Simulation summary

MnPd4 [I4/m], (001) surface, 5.9 Å thick by PBEsol+SOC (remark: not the ground state) → calculated band gap Eg 0.0 eV